First-principles data

Task: estimate the PBEsol result for Na₃OCl (Pm-3m) (biaxial ε_∥ = -2%, (111) plane).
Answer: average electron effective mass 0.35 mₑ

Task: estimate the PET-OMat-S (machine-learned potential) result for Al₃RhRu₄NbTi (Amm2).
Answer: lowest zone-center optical phonon frequency (negative if imaginary) 95.08 cm⁻¹

Q: What does GW (G₀W₀@PBE) give for SnHfS₄ (P-3m1) (biaxial ε_∥ = +2.4%, (0001) plane)?
A: The calculated bandgap is 1.81 eV.

Q: What does PW91 give for filled skutterudite Fe₄LaP₁₂ (-2.4% uniaxial deformation along [111])?
A: The electronic DOS in a window of about ±0.4 eV centered on the Fermi energy is 0.303 states/eV per atom.

Q: What does r²SCAN give for 2H-silicon carbide (P6₃mc)?
A: The cell parameter a is 3.074 Å, the c is 5.047 Å, the density is 3.223 g cm⁻³, the average nearest-neighbor distance is 1.882 Å, the shortest Si–X distance (X in the first shell) is 1.882 Å and the distance from silicon to the furthest atom in its first coordination sphere is 1.897 Å.
In the lab, SiC (P63mc) shows a = 3.079, c = 5.053 Å (2H wurtzite, single crystal, X-ray diffraction) and a density of 3.2 g/cm³ (2H wurtzite, single crystal, X-ray density, X-ray diffraction).

Q: What does PET-MAD-S 1.6 (machine-learned potential) give for delafossite silver indium oxide (+1% (0001) biaxial strain, out-of-plane dimension fixed)?
A: The elastic strain energy is 2.173 meV atom⁻¹ and the average in-plane normal stress (+ tensile, − compressive) is 2.304 GPa.

Task: estimate the PET-MAD-S 1.6 (machine-learned potential) result for alpha-boron (biaxial ε_∥ = -2.4%, (10-10) plane).
Answer: elastic strain energy 13.04 meV atom⁻¹ and average in-plane normal stress (+ tensile, − compressive) -12.53 GPa

Task: estimate the PBEsol result for FeNbB (P-62m) (remark: doubtful).
Answer: net magnetization 0.00 μ_B/atom